DFT results

r2SCAN gives CeY2N3 in P-3m1, No. 164 a worst-axis ρ_0λ of 42.5 ×10⁻¹⁶ Ω m² and a current spin polarisation P of -51 %.
r2SCAN predicts that Gd2AlGe2 in C2/c, No. 15 has an elastic modulus c44 of 57.7 GPa, an elastic modulus c55 of 55.0 GPa, an elastic modulus c66 of 45.6 GPa, an elastic modulus c15 of 2.6 GPa, an elastic modulus c25 of -3.4 GPa and an elastic modulus c35 of 6.1 GPa.
r2SCAN predicts that ScZrS2 in R3m, No. 160 has a Sc 3d contribution to N(E_F) in states per eV per Sc atom of 1.45, a Zr 4d contribution to N(E_F) in states per eV per Zr atom of 0.87 and a S 3p contribution to N(E_F) in states per eV per S atom of 0.091.
r2SCAN+U predicts that Fr2TlFeO4 in I-4 has a m_e* (∥ ab) of 0.46 mₑ and an effective mass of electrons along the crystallographic c axis of 0.90 mₑ.
r2SCAN predicts that Sc2Ti4Ge3N3 in C2/c, No. 15 has a Sc 3d contribution to N(E_F) in states per eV per Sc atom of 0.47, a Ti 3d contribution to N(E_F) in states per eV per Ti atom of 0.91, a Ge 4s contribution to N(E_F) in states per eV per Ge atom of 0.025, a Ge 4p contribution to N(E_F) in states per eV per Ge atom of 0.23 and a N 2p contribution to N(E_F) in states per eV per N atom of 0.055.
r2SCAN gives Ba4Sr5 in P63/mcm, No. 193 a net magnetization of 0.02 μB/atom.
r2SCAN predicts that weberite-type Na2MgScF7 has an E(VB) − E(VB−1) of 0.00 eV.
HSE06 predicts that Cs2Ag2NpSe4 in C2/m, No. 12 has a computed lowest direct bandgap of 1.57 eV.